DFT results

At the r2SCAN level, Au2In4Sn (No. 107) (-2.4% [001] uniaxial strain) shows a mean transverse normal strain of 1.124 %.
According to PBEsol, Fe2Co9Pd (No. 156) (+2% [0001] uniaxial strain) has a mean transverse normal strain of -0.416 %.
At the HSE06 level, K4Na2SbBi (No. 187) (-2.4% [1-100] uniaxial strain) shows a mean transverse normal strain of 0.591 %.
At the r2SCAN level, Ti2AlC MAX phase (No. 194) (-1% [1-100] uniaxial strain) shows a mean transverse normal strain of 0.170 %.
According to HSE06, chalcopyrite MgSiP2 (-3% [110] uniaxial strain) has a mean transverse normal strain of 1.072 %.
According to r2SCAN, Al5PAs4 (R-3m) (+3.6% uniaxial strain along [0001]) has a mean transverse normal strain of -0.831 %.
At the PBEsol level, UFe2Ge2 (No. 139) (+2% [001] uniaxial strain) shows a mean transverse normal strain of -0.578 %.
At the r2SCAN level, AgZnTe2 (No. 122) (+3% [110] uniaxial strain) shows a mean transverse normal strain of -1.198 %.
At the r2SCAN level, V3Pd2Pt (No. 123) (+0.8% [110] uniaxial strain) shows a mean transverse normal strain of -0.300 %.
According to r2SCAN, Ta2Mo2CN3 (No. 156) (-1% [0001] uniaxial strain) has a mean transverse normal strain of 0.264 %.
According to r2SCAN, ZnO (No. 156) (-1.2% [11-20] uniaxial strain) has a mean transverse normal strain of 0.448 %.
At the PBEsol level, B4P3As (No. 121) (-3% [001] uniaxial strain) shows a mean transverse normal strain of 0.645 %.
According to r2SCAN+D3(BJ), Ta2SiSeTe (No. 156) (+2% [1-100] uniaxial strain) has a mean transverse normal strain of -0.465 %.
According to r2SCAN, In3As2Sb (P-3m1) (+1.2% uniaxial strain along [0001]) has a mean transverse normal strain of -0.358 %.
At the r2SCAN level, Fe4Ni3 (No. 139) (-1.2% [001] uniaxial strain) shows a mean transverse normal strain of 0.439 %.
According to HSE06, Mg2Hg2SSe3 (No. 160) (+0.75% [1-100] uniaxial strain) has a mean transverse normal strain of -0.253 %.
At the r2SCAN level, Pd5Ag2Te (No. 107) (+2.4% [001] uniaxial strain) shows a mean transverse normal strain of -1.125 %.
At the HSE06 level, Ba2ZnO3 (No. 71) (+2% [100] uniaxial strain) shows a mean transverse normal strain of -0.515 %.
According to r2SCAN, BaYCu2Ga2 (No. 164) (-2.4% [1-100] uniaxial strain) has a mean transverse normal strain of 0.715 %.
According to HSE06, delafossite CuGaO2 (+1.5% [11-20] uniaxial strain) has a mean transverse normal strain of -0.328 %.
At the r2SCAN level, Co2Ga3 (P-3m1) (+2% uniaxial strain along [0001]) shows a mean transverse normal strain of -0.441 %.
According to HSE06, Cd2Hg2ZnSe5 (No. 119) (-2% [001] uniaxial strain) has a mean transverse normal strain of 0.841 %.
According to HSE06, Ac2HfN2S2 (I4/mmm) (-1.5% uniaxial strain along [001]) has a mean transverse normal strain of 0.192 %.
According to PBEsol, LaMnSiN (No. 129) (-1.2% [001] uniaxial strain) has a mean transverse normal strain of 0.372 %.